Computed values

compound & symmetry & theory & remark & excess enthalpy over a mechanical mixture of I4/mmm PrCo₂B₂ and I4/mmm PrCu₂B₂ [meV/atom] \\
\hline
Pr₂Co₃CuB₄ & C222, no. 21 & DFT (PBEsol) & doubtful: the cell and its end members may not have kept one structure & 48.48 \\